Computed values

Formula & Symmetry & System & Functional & Remark & Result & measured \\
\hline
Mn₂P (dimanganese phosphide) & P6̄2m & - & WC & - & net magnetic moment μ 1.09 Bohr magnetons per atom & - \\
C2 Nb1 Si1 & P3m1 & - & PET-OMat-S (machine-learned potential) & - & C44 21.09 GPa & - \\
O3 Sc1 Ti1 & R3c & - & GGA-PBEsol & - & atomic volume 10.8 Å^3/atom & - \\
CsLiMoO₄ (cesium lithium molybdate) & I4̄ & - & GGA-PBE & - & ρ 3.339 g cm⁻³; ⟨dNN⟩ 2.009 Å; unit-cell parameter a 5.976 Å; unit-cell parameter c 8.350 Å; mean bond length between the Mo site and its 4 nearest neighbours 1.780 Å & - \\
Cu2 In1 O4 Sc1 & P3̄m1 & - & WC & - & electron effective mass m* 0.49 m_0 & - \\
beta-Y2Si2O7 & C2/m & - & RPBE & doubtful: it includes the strain energy of another functional's geometry & E − E(P21/m) -12.59 meV/atom & - \\
Ge1 O8 Ti3 & P312 & -4.5% uniaxial deformation along [0001] & DFT-LDA & - & atomic volume 22.7 Å^3/atom & - \\
Ni2STe & R3m & -3.6% biaxial strain in the (0001) plane, other dimensions held & PBE+D3(BJ) & - & mean density of states in a window of roughly ±0.2 eV centred on EF 0.531 states/eV per atom; mean carrier speed at the Fermi energy 5.924 10⁵ m/s; strain energy 33.15 meV/atom; mean in-plane stress (negative in compression) -9.146 GPa & - \\
Al3 Ga2 N6 Sc1 & C2/m & - & GGA-PBEsol & - & harmonic average of the effective mass of holes over crystal directions 0.614 m_0; G_Hill 166.8 GPa; VRH-averaged elastic modulus E 406.0 GPa; Hill-averaged Poisson ratio 0.217; longitudinal sound velocity vl (polycrystalline) 9.363 km/s & - \\
Al1 Ni2 O4 & Fd3̄m & - & MS2 & - & mean density of states in a window of roughly ±0.4 eV centred on EF 0.413 states/eV per atom; near-EF spin polarization 99.77 %; maximum local spin moment 1.339 Bohr magnetons & - \\
Cr1 Pt1 S4 & P2/m & ε_biax = +2% in the (100) plane & rVV10 & - & atomic volume 18.7 Å^3/atom & - \\
Hf3 S4 Se2 & P3̄m1 & ε_biax = -1% in the (0001) plane & rev-vdW-DF2 & - & atomic volume 22.6 Å^3/atom & - \\
Ag1 H8 Li3 N4 & I4̄ & ε_biax = -3% in the (001) plane & revTPSS & doubtful & harmonic average of the effective mass of holes over crystal directions 2.551 m_0 & - \\
Mo3 Nb1 & C2/m & atomic ordering with Immm symmetry & SevenNet-0 (machine-learned potential) & - & atomic volume 16.5 Å^3/atom & - \\
wurtzite GaP & P63mc & - & GGA-PBEsol & - & G_Hill 52.30 GPa; VRH-averaged elastic modulus E 130.1 GPa; C11 161.3 GPa; C12 53.78 GPa; C13 35.98 GPa & GaP (F-43m): shear modulus 56.5 GPa, Young's modulus 142 GPa \\
Hf2ZrTiO8 & I-42m & -2% uniaxial strain along [110] & r²SCAN & - & average transverse strain 1.031 % & - \\